Computed values

formula & space group & system & method & remark & result \\
\hline
amorphous InGaZnO4 (cooled at 270 K/ps) & - & In atom (with a share of the trapped electrons; neighbours O at 2.07, 2.30 and 2.56 Å; H at 2.07 Å; nearest metal In at 2.84 Å; 1.93 Å from the defect) at an O vacancy holding one H (charge -1; as H on metal; the missing O was bonded to 2 In and 1 Zn; nearest metals In at 1.9 Å, In at 2.0 Å, In at 2.6 Å, Ga at 3.2 Å and Ga at 3.3 Å) & LAK ΔSCF on r2SCAN geometries & not checked against measurements; a learned potential made the glass; metals trap two of the electrons, and in HSE06 such forms are almost never as stable as charge +1; includes a lasting rearrangement of the glass; without the cell's charged background, about 0.2 eV higher per unit of positive charge & core-level In 3d binding-energy shift (relative to its element's mean in the defect-free film) -0.16 eV \\
OH adsorbed on β-Si3N4(0001) with 6.0 OH and 6.0 NH per nm² & - & coverage 0.67 per nm², intact & rev-vdW-DF2//r2SCAN+rVV10 & not checked against measurements; a self-trapped state could be lower; the gap nearly closes, so it's sensitive to the cell and method; the surface is metastable, as it has a lower form; at best metastable, as a reacted form is lower in r2SCAN+rVV10 & adsorption energy (negative if bound) -1.46 eV \\
Rh(CH$_{2}$CHCHCH$_{2}$)(a) → Rh(CH$_{2}$CHCCH$_{2}$)(a) + H(a) on the Rh(111) facet & - & - & rev-vdW-DF2 & this method missed its lab check & activation barrier from the adsorbed reactant 0.59 eV \\
an O vacancy with added 2 F near the interface of amorphous Al2O3 on amorphous InGaZn4O7 & - & 0.4 Å into the amorphous Al2O3 from interface 2 & HSE06 & one site in one model; a nearby site is lower; a lower state of another sort isn't counted; includes a wider rearrangement of the stack; an unsure charge correction; a lower structure may be missing; not checked against measurements & binding energy (positive if bound) relative to 2 free F atoms (Fermi level at the VBM of amorphous InGaZn4O7) 4.33 eV; binding energy (positive if bound) relative to 2 free F atoms (Fermi level at mid-gap of amorphous InGaZn4O7) 6.81 eV; binding energy (positive if bound) relative to 2 free F atoms (Fermi level at the CBM of amorphous InGaZn4O7) 9.28 eV \\
diamond cubic silicon & - & Li-vacancy pair (Li$_{\mathrm{i}}$–V$_{\mathrm{Si}}$), charge +1, spin 1, about Cs symmetry, nucleus: Si with 3 Si at 2.31 to 2.35 Å and 1 Li at 2.46 Å, with the most spin, mean of 2 alike & PBEsol on HSE06 geometries & - & net spin on the atom (in its Voronoi cell) 0.257 electrons \\
O⁻ + CF$_{3}$⁺ ion-pair channel of gas-phase CF$_{3}$O under electron impact & - & parent molecule: trifluoromethoxy radical & r2SCAN-D4//ωB97X-D3(BJ) & not checked against measurements & thermochemical threshold energy at 0 K 11.87 eV \\
gas-phase reaction AlH3 + HF → AlH2F + H2 & - & - & ωB97M(2)//PBE0-D3(BJ) & - & reaction enthalpy at 298 K -173.6 kJ/mol \\
Cl on O's site in amorphous In-Ga-Zn oxide (In:Ga:Zn = 1:3:6) & - & - & HISS & a learned potential made the glass; not checked against measurements & standard deviation over sites of the reaction energy of filling the O vacancy (from ½Cl2, charge 0 when empty and +1 when filled, Fermi level at the conduction band minimum) 0.88 eV; standard deviation over sites of the reaction energy of filling the O vacancy (from ½Cl2, charge +2 when empty and +1 when filled, Fermi level at the conduction band minimum) 0.61 eV \\
gas-phase reaction GeH3Me → GeH2 + CH4 & - & - & r2SCAN-D4//PBE0-D3(BJ) & the same calculation in ωB97M-V missed its lab check & activation enthalpy at 298 K (one step) 233.9 kJ/mol \\
gaseous TiCpBr & - & name: bromo(cyclopentadienyl)titanium & ωB97M-V//ωB97X-D3(BJ) & - & change in the cation's energy on relaxing from the neutral's geometry -0.10 eV \\
gaseous InCl2(NEt2)⁺ & - & doublet, cation of: dichloro(diethylamido)indium & ωB97X-D3(BJ) & the ion is at best metastable & Hirshfeld charge on the In atom 0.71 e; Hirshfeld charge on each Cl atom -0.15 e; Hirshfeld charge on the diethylamido ligand 0.59 e; Hirshfeld spin population on the In atom 0.02; Hirshfeld spin population on each Cl atom 0.00; Hirshfeld spin population on the diethylamido ligand 0.97 \\
monoclinic HfO2 & P21/c & C on O's site next to Nb on Hf's site, charge +2, at a 3-fold site of O, C1 symmetry & HSE06 at r2SCAN's lattice & - & bond length C-O (at the defect) 1.397 Å \\
gaseous CoMe(CO)2⁺ & - & doublet, cation of: dicarbonyl(methyl)cobalt & ωB97X-D3(BJ) & a ground state's spin is unsure & shortest Co-C distance (center to ligand) 1.822 Å; longest Co-C distance (center to ligand) 1.976 Å; smallest C-Co-C angle 87 degrees; largest C-Co-C angle 169 degrees \\
polar Pca2₁ phase of ZrO$_{2}$ with 3.12 cat.% Zn and compensating vacancies on 1.56% of O sites & - & (001) film, -2% epitaxial strain, one Zr$_{31}$ZnO$_{63}$ SQS supercell & r2SCAN+rVV10 & - & mean Born effective charge of Zn 2.44 e; mean Born effective charge of Zr 5.35 e; mean Born effective charge of O -2.67 e \\
Cl-covered Ge(110) & - & reaction P(SiH3)3(g) + Cl* → P(SiH3)2* + SiH3Cl(g) (exchange with a surface group; the two bonds swap partners) at a surface Ge atom, periodic surface cell, 1.36 nm² & r2SCAN+rVV10 & includes the strain of a crowded layer & zero-point correction to the activation barrier (from the adsorbed state) 0.06 eV; zero-point correction to the transition-state energy (relative to the separated reactants) 0.06 eV; zero-point correction to the adsorption energy before reaction 0.01 eV; zero-point correction to the reaction energy (from the separated reactants to the separated products) 0.04 eV \\
layer of atomic H on the Cu(111) surface & - & H coverage of 9.9 atoms/nm² & BEEF-vdW on rescaled rev-vdW-DF2 geometries & the same calculation in rev-vdW-DF2 missed its lab check on pure metals & mean adsorption energy per H atom (H taken from gaseous ½ H2, negative if exothermic) 0.00 eV \\
amorphous In-Ga-Zn oxide (In:Ga:Zn = 10:1:1) & - & In atom (bonded to 5 O at 2.08 to 2.17 Å), defect-free, quenched sample 4 & HSE06 on r2SCAN geometries & such values missed their lab check, which had only other elements; a learned potential made the glass & quadrupole coupling C_Q of ¹¹⁵In 196 MHz \\
interstitial H at the coincidence interface of Pnma NiSi(010) with two sheets of graphene & - & 1 solute per 1.13 nm², 4:21 surface-cell coincidence, twist 12.6°, graphene strain 2.4% and 1% & RPBE+D4 & the same calculation in r2SCAN missed its lab check; an idealized interface, with no sites tried inside the graphene & Rice-Wang change in the work of separation per solute atom (negative if embrittling) (solute on the graphene fracture surface) 1.93 eV \\
4H-silicon carbide & P6$_{3}$mc & Ni in an interstitial position (Ni$_{\mathrm{i}}$), neutral defect in the 4H polytype & r2SCAN & - & on-site force constant of Ni (softest direction) 13.5 eV/Å²; on-site force constant of Ni (intermediate direction) 13.8 eV/Å²; on-site force constant of Ni (stiffest direction) 13.8 eV/Å² \\
atomic hydrogen adsorbed as a layer on Al/Ru-terminated RuAl(110) & - & cell cross-section 1.01 nm^2 & r2SCAN+rVV10//rev-vdW-DF2 & not checked against measurements; the slab's lower magnetic state isn't used & mean formation energy per adsorbate (15.8 per nm², against H2(g)) -0.66 eV; mean formation energy per adsorbate (17.8 per nm², against H2(g)) -0.62 eV; mean formation energy per adsorbate (21.7 per nm², against H2(g)) -0.57 eV; mean formation energy per adsorbate (23.7 per nm², against H2(g)) -0.54 eV \\
molybdenum (Mo) & Im-3m & vacancy-trapped argon & PBEsol on rescaled r2SCAN geometries & not checked against measurements & log10 of the vacancies per host atom needed to trap half of the Ar (100 °C) -100.8; log10 of the vacancies per host atom needed to trap half of the Ar (400 °C) -56.1; log10 of the vacancies per host atom needed to trap half of the Ar (800 °C) -35.4 \\
clean (2×4)-reconstructed (001) surface of InP with mixed dimers & - & reaction In(CH3)3(g) → In(CH3)2* + CH3* (dissociative adsorption; In(CH3)2 goes to the P atom and CH3 to the In atom) at the two atoms of one dimer (bare In and bare P), periodic surface cell, 2.77 nm² & transition-state theory on ωB97M-V//r2SCAN+rVV10 & r2SCAN+rVV10 missed its lab check on barriers & log10 of the rate of crossing the barrier in s⁻¹ (from the gas at 1 Torr, per free site, 400 °C) 4.3; log10 of the rate of crossing the barrier in s⁻¹ (from the gas at 1 Torr, per free site, 550 °C) 3.6; log10 of the rate of crossing the barrier in s⁻¹ (from the gas at 1 Torr, per free site, 700 °C) 3.2; log10 of the rate constant of crossing the barrier in s⁻¹ (from the adsorbed state, 400 °C) 10.1; log10 of the rate constant of crossing the barrier in s⁻¹ (from the adsorbed state, 550 °C) 10.5; log10 of the rate constant of crossing the barrier in s⁻¹ (from the adsorbed state, 700 °C) 10.8 \\
bond-breaking step RuOF* → RuO* + F* on iodine-precovered ruthenium (0001), 5.9 I nm⁻² & - & cell cross-section 1.02 nm^2 & r2SCAN+rVV10//rev-vdW-DF2 & the same calculation in rev-vdW-DF2 missed its lab check on clean surfaces' barriers; the barrier may be too low, as DFT didn't follow the whole path & activation barrier from the adsorbed reactant 0.73 eV; reverse activation barrier from the separately adsorbed products 1.15 eV; energy of the transition state less that on the clean surface, both relative to the gas 0.99 eV \\
hydroxylated anatase TiO$_{2}$(001) surface with a terminal OH density of 4.7 nm⁻² & - & reaction O-H* + TiCl4 → O-TiCl3* + HCl (first ligand exchange), periodic surface cell, 1.28 nm² & rev-vdW-DF2//r2SCAN+rVV10 & r2SCAN+rVV10 missed its lab check on barriers; other bonds change too & transition-state energy (relative to the separated reactants) -0.43 eV; reverse barrier (from the adsorbed products) 0.06 eV \\
In-doped wurtzite AlN with In on 8.33% of cation sites & - & single-domain, fully relaxed Al$_{44}$In$_{4}$N$_{48}$ supercell, one special quasi-random structure & HSE06 & not checked against measurements & elastic constant C11 386 GPa; elastic constant C12 138 GPa; elastic constant C13 108 GPa; elastic constant C33 370 GPa; elastic constant C44 114 GPa \\
Cl⁻ + CBr⁺ ion-pair channel of gas-phase CClBr under electron impact & - & - & CCSD(T)//ωB97X-D3(BJ) & not checked against measurements & thermochemical threshold energy at 0 K 8.44 eV \\
hydroxylated ZrO$_{2}$(-111) in the monoclinic phase, with 4.5 bridging OH/nm² & - & aniline adsorbed, simulation cell cross-section 1.33 nm² & transition-state theory on HSE06-D3(BJ)//r2SCAN+rVV10 & not checked against measurements; includes a rearrangement of the surface & Arrhenius activation energy of molecular desorption (250 °C) 1.70 eV; log10 of the rate constant of molecular desorption in s⁻¹ (150 °C) -2.6; log10 of the rate constant of molecular desorption in s⁻¹ (250 °C) 1.3; log10 of the rate constant of molecular desorption in s⁻¹ (350 °C) 3.9; log10 of the rate constant of molecular desorption in s⁻¹ (450 °C) 5.8 \\
reaction AlH$_{3}$(C$_{2}$H$_{4}$)(g) → AlH$_{2}$(C$_{2}$H$_{4}$)(g) + H(g) & - & - & PBE0-D3(BJ)//ωB97X-D3(BJ) & not checked against measurements & bond dissociation energy at 0 K 2.60 eV \\
HfOsSi & P-62m & at the r2SCAN equilibrium geometry & r2SCAN & - & mean Fermi velocity 5.67 ×10⁵ m/s \\
[MoO$_{2}$(O$_{2}$)(OH)]⁻ + H$_{2}$O$_{2}$ = [MoO(O$_{2}$)$_{2}$(OH)]⁻ + H$_{2}$O (aqueous) & - & ligand, in any protonation state: peroxide & LC-ωPBE-D3(BJ)/SMD//B3LYP-D4 with no outer waters & not checked against measurements, and ωB97M-V/SMD's mean absolute error on binding constants is 8.1 log units & log10 of the equilibrium constant at 25 °C 4.6 \\
the aqueous conversion of [In(C2H7NO)(H2O)4]³⁺ (octahedral, singlet, ligand bound by 1 alcohol OH and 1 amine N, protonated at coordinated alcohol O) to [In(C2H8NO)(OH)(H2O)4]³⁺ (octahedral, singlet, ligand bound by 1 alcohol OH, protonated at amine N and coordinated alcohol O) & - & balanced by liquid water; ligand, in any protonation state: ethanolamine & PBE0-D3(BJ)/SMD//B3LYP-D4 with no outer waters & not checked against measurements & standard Gibbs energy change at 25 °C 3.8 kJ/mol \\
three-pulse thermal ALD process for TaSi$_{2}$ with TaF$_{5}$ first, SiCl$_{4}$ second and H$_{2}$ third on Si-terminated TaSi$_{2}$(10-12) & - & doses: 10 Pa for 2 s then 100 Pa for 10 s then 100 Pa for 10 s, with 5 s purges & a mean-field microkinetic model on rev-vdW-DF2 (worse than guessing on published processes) & this model missed its lab check; some by-products' volatility is assumed; self-limited growth, off the film's composition & net Si growth per cycle (400 °C) 0.35 atoms/nm²; net Ta growth per cycle (400 °C) 0.58 atoms/nm² \\